DFT results

rhombohedral BaLaInTiO6 [R3] by HSE → calculated Eg^dir 5.06 eV
monoclinic KAgZnSiO4 [Pc] by HSE → calculated Eg^dir 3.62 eV, density 4.48 g/cm3